DFT results

With LDA on r²SCAN+rVV10 geometries, we obtain for a freestanding (101)-oriented tetragonal Hf$_{0.5}$Zr$_{0.5}$O$_{2}$ (P42/nmc) thin film with a thickness of 6 cation layers (indexed on a 3.6 × 3.6 × 5.2 Å cell, Hf and Zr in alternate planes, bare, doped with 1 La for Hf and 1 interstitial H per 45 Å² cell, dopants in the middle layers) (remark: not checked against measurements; the doped film is only metastable) a ΔE$_{sol}$ (host + hexagonal La$_{2}$O$_{3}$ + H$_{2}$O → doped host + monoclinic HfO$_{2}$) of 0.055 eV per La and an absolute value of the change in the vacuum potential jump on dopant incorporation of 0.33 eV.
Calculations on a substrate-free HfO$_{2}$ film 6 cation layers thick, cut parallel to the ($\bar{1}$11) plane of the monoclinic P21/c crystal (bare, doped with 1 La for Hf and 1 interstitial H per 44 Å² cell, dopants in the outermost cation layer) with r²SCAN on r²SCAN+rVV10 geometries (remark: not checked against measurements) yield a ΔE$_{sol}$ (host + hexagonal La$_{2}$O$_{3}$ + H$_{2}$O → doped host + monoclinic HfO$_{2}$) of -1.861 eV per La and a Δ(E$_{vac}$,near − E$_{vac}$,far) on doping (faces near to and far from the dopants) of -1.39 eV.